DFT results

Compound & Space group & Case & Method & Energy relative to the P3m1 phase [meV/atom] \\
\hline
2H-SiC & P63mc & started as wurtzite & DFT (LDA) & -801.7 \\